First-principles data

Compound  Symmetry  Case  Theory  Remark  Surface energy σ [J m-2]
ZrSn2(21-31) surface  P6_222  -  r²SCAN  -  1.21
Sc2CuSi2  P4/mbm  (310) surface  r²SCAN  -  1.55
Ti3TaOs5Ge  P21/m  (221) surface  r²SCAN  -  2.63
Cs2MgCl4  Pnma  (102) surface  r2SCAN+rVV10  -  0.22
TeClF5(001) surface  P1  -  r2SCAN+rVV10  -  0.11
Ba2BiVO6  Cmc21  (010) surface  r²SCAN  -  0.48
LiAgF4  C2/c  (101) surface  r2SCAN+rVV10  -  0.53
CuNb4S8(100) surface  F-43m  -  PBEsol  -  0.41
Pb2Y2O7(111) surface  Fd-3m  -  r²SCAN  may be polar  1.03
RbBa2AgHg2Se2S2F2  C2/m  (010) surface  r²SCAN  -  0.26
B2Po2O7(111) surface  C2/m  -  PBEsol  perhaps lowered by a distortion  0.27
TiTaFeCoAs2(10-1) surface  P2_1/m  -  r²SCAN  -  1.85
(CO2)(TeF6)  Cmmm  (130) surface  r2SCAN+rVV10  -  0.12
Bi3Se2S2(100) surface  C2/m  -  r2SCAN+rVV10  -  0.26
BaMn2Bi2  I4/mmm  (103) surface  r2SCAN+rVV10  -  0.58
LiBaCuTe2(013) surface  Fddd  -  r²SCAN  -  0.28
Zr6CN3(11-23) surface  R3  -  r²SCAN  -  1.95
Y7ScO12(011) surface  C2/c  -  r²SCAN  -  1.31
Zr4AlC2  Cmcm  (011) surface  r²SCAN  -  2.05
Ga8Ge  Fmmm  (010) surface  r²SCAN  -  0.41
CoGa3  P42/mnm  (212) surface, no spin  r2SCAN+rVV10  -  1.42
SrBeF4  Pnma  (110) surface  r²SCAN  -  0.50
TiAgAl  P2/m  (001) surface  r²SCAN  -  1.00
monazite-type LaAsO4  P21/c  (110) surface  r²SCAN  -  0.56